{"formula": "B1 SiC", "xc": "GFN1-xTB (tight binding)", "energy relative to the P3m1 phase [meV per atom]": 830.0}
{"formula": "B2 CuTi", "case": "initial structure: P4/mmm", "xc": "MACE-MPA-0 (machine-learned potential)", "energy relative to the P3m1 phase [meV per atom]": -134.9}
{"formula": "2H-SiGe", "xc": "GGA-PBEsol", "energy relative to the P3m1 phase [meV per atom]": 12.15}
{"formula": "SnGe", "sg": "P63mc", "xc": "GFN1-xTB (tight binding)", "energy relative to the P3m1 phase [meV per atom]": -40.62}
{"formula": "6H-GeC", "case": "initial symmetry P63mc, configuration 1", "xc": "optB88-vdW", "energy relative to the P3m1 phase [meV per atom]": -0.95}
{"formula": "wurtzite ZnS", "sg": "No. 186", "xc": "Stillinger-Weber (force field)", "energy relative to the P3m1 phase [meV per atom]": 0.01}
{"formula": "CoZnO2", "sg": "R-3m", "case": "started as R-3m", "xc": "SCAN", "remark": "doubtful: it includes the strain energy of another functional's geometry", "energy relative to the P3m1 phase [meV per atom]": 75.78}
{"formula": "NaSbTe2", "sg": "R-3m", "xc": "BLYP", "energy relative to the P3m1 phase [meV per atom]": -57.82}
{"formula": "GaInSe2", "sg": "No. 130", "xc": "DFT-LDA", "remark": "doubtful: it includes the strain energy of another functional's geometry", "energy relative to the P3m1 phase [meV per atom]": 4.21}
{"formula": "CuPt-type GaInAs2", "xc": "SCAN", "remark": "doubtful: it includes the strain energy of another functional's geometry", "energy relative to the P3m1 phase [meV per atom]": -14.34}
{"formula": "ZnMg3O4", "sg": "No. 166", "xc": "PBE+D3", "remark": "doubtful: it includes the strain energy of another functional's geometry", "energy relative to the P3m1 phase [meV per atom]": -65.97}
{"formula": "HgCdSe2", "sg": "No. 115", "xc": "GGA-PBE", "energy relative to the P3m1 phase [meV per atom]": -2.11}
{"formula": "Cd2SeTe", "sg": "R3m", "xc": "rSCAN", "remark": "doubtful: it includes the strain energy of another functional's geometry", "energy relative to the P3m1 phase [meV per atom]": -1.60}
{"formula": "AlLiO2", "sg": "No. 194", "xc": "r2SCAN meta-GGA", "energy relative to the P3m1 phase [meV per atom]": -33.30}
{"formula": "SiSn", "sg": "Pm-3m", "xc": "GGA-PBE", "remark": "doubtful: it includes the strain energy of another functional's geometry", "energy relative to the P3m1 phase [meV per atom]": 370.3}
{"formula": "cubic perovskite ScLaO3", "xc": "MACE-MPA-0 (machine-learned potential)", "energy relative to the P3m1 phase [meV per atom]": 2.49}
{"formula": "Zn2SSe", "sg": "No. 115", "xc": "Stillinger-Weber (force field)", "energy relative to the P3m1 phase [meV per atom]": -0.80}
{"formula": "SnSi2", "sg": "No. 139", "xc": "GFN1-xTB (tight binding)", "energy relative to the P3m1 phase [meV per atom]": 24.80}
{"formula": "AgTlSe2", "sg": "R-3m", "xc": "vdW-DF-cx", "remark": "doubtful: it includes the strain energy of another functional's geometry", "energy relative to the P3m1 phase [meV per atom]": -103.9}
{"formula": "ScInN2", "sg": "No. 122", "xc": "r2SCAN meta-GGA", "remark": "doubtful: it includes the strain energy of another functional's geometry", "energy relative to the P3m1 phase [meV per atom]": 28.96}
{"formula": "SnZnS3", "sg": "No. 156", "case": "starting from the monoclinic Cm structure", "xc": "PET-OMat-S+D3(BJ) (machine-learned potential)", "energy relative to the P3m1 phase [meV per atom]": 0.00}
{"formula": "AlInN2", "sg": "No. 33", "xc": "PET-OMAD-S (machine-learned potential)", "energy relative to the P3m1 phase [meV per atom]": -103.1}